- C40 NbSi2 [P6422], (0001) surface, 11.0 Å film: r2SCAN meta-GGA work function 4.1 eV [lab value: NbSi2 (P6222): work function = 4.19 eV (298 K)]
- trigonal lanthanum yttrium oxide [P-3m1], P(O) (next to 4 Y), site fraction 1/18: DFT-LDA lattice constant a 3.826 Å, lattice constant c 11.82 Å, mean distance from the doped site to its 4 nearest neighbours 2.637 Å, change in volume per atom 5.383 %
- trigonal ordered In0.25Ga0.75P (11-20) surface [P3m1], 9.9 Å thick film: HSE06@PBE calculated band gap 2.1 eV
- KHg2, (110) slab, roughly 11 Å in thickness, outermost Hg sites occupied by In: DFT (PBEsol) work function 3.1 eV
- monoclinic GeSiN2O [Cm], Al(Si), site fraction 1/6: DFT (PBE) lattice constant a 5.717 Å, lattice constant b 9.252 Å, lattice constant c 5.077 Å, mean distance from the doped site to its 4 nearest neighbours 1.831 Å, change in volume per atom 2.610 %
- trigonal In3GaTeSe3 [P3m1]: HSE06@PBE calculated widest gap near the Fermi level 0.933 eV, calculated gap between filled and empty levels 0.933 eV
- triclinic Sb2SeTe2 [P1], As(Te) (site 2 of 4), site fraction 1/12: PBE+D3(BJ) lattice constant a 4.148 Å, lattice constant b 7.202 Å, lattice constant c 10.06 Å, mean distance from the doped site to its 6 nearest neighbours 2.932 Å, change in volume per atom -2.220 %
- MnP-type NiSi [Pnma], (100) surface, 5.2 Å film: revPBE (remark: doubtful: it includes the strain energy of another functional's geometry) surface energy 1.9 J/m2